Calculated properties

formula; space group; method; bulk modulus B [GPa]; lab value
YRhCuSi2 (yttrium rhodium copper silicide); I-4m2; DFT-PBEsol; 146; -
defect chalcopyrite HgAl2Se4; -; DFT-PBEsol; 37; bulk modulus 66 GPa (defect chalcopyrite, second-order Birch-Murnaghan fit, high-pressure X-ray diffraction)